Computed values

crystal, symmetry, system, method, remark, result
tetragonal LaFeSi3 (100), I4mm, 6.2 Å film, r2SCAN+rVV10, "doubtful: the cells may be in different spin or electronic states, so their differences needn't come from the stated change", work function 3.9 eV
ZrTi6N7, I4/mmm, -, r2SCAN+SOC, -, formation energy -1.9 eV per atom
tetragonal Fe5PtPd4 (101), P4/mmm, 10.6 Å film, hybrid DFT (HSE06), "doubtful: the run may have ended in a false, metastable or unconverged electronic or spin state", density of states within about 0.2 eV of the Fermi level 0.311 states/eV per atom; spin polarisation near the Fermi level -32.46 %; largest spin moment on one atom 3.655 μB
tetragonal Hf4CuP (101), P4/mcc, 4.0 Å film, hybrid DFT (HSE06), -, density of states within about 0.2 eV of the Fermi level 0.696 states/eV per atom
orthorhombic TiCu2 (100), Cmcm, 3.9 Å film, HISS, -, work function 4.7 eV
Sc2IrCu, Fm-3m, "neutral Cu vacancy, 32-atom cell, from the pure elements", DFT (r2SCAN), -, formation energy 0.5 eV
Heusler ZrCo2Al, -, "point defect Ti_Zr, 1 in 8", DFT (LDA), -, density of states within about 0.4 eV of the Fermi level 0.716 states/eV per atom; spin polarisation near the Fermi level 13.60 %; net spin moment of the cell 5.287 μB; largest spin moment on one atom 0.367 μB
trigonal Pt2Al3, P-3m1, "point defect Zn_Pt, 8.33% Zn", rMS-RPBEl, -, density of states within about 0.4 eV of the Fermi level 0.189 states/eV per atom
tetragonal Ag4TeO5 (001), I4/m, 5.9 Å film, DFT (r2SCAN), -, ionization energy 5.1 eV
BaCaCu2Si2, P-3m1, "(11-20) surface, 6.1 Å film", hybrid DFT (HSE06), doubtful: it includes the strain energy of another functional's geometry, surface energy 0.9 J/m²
KBiSeTe, R3m, -, DFT (r2SCAN), -, calculated band gap 1.5 eV
triclinic La3Pt3Ge, P-1, "point defect Zn_Ge, 1 in 4", hybrid DFT (HSE06), -, substitution energy 0.5 eV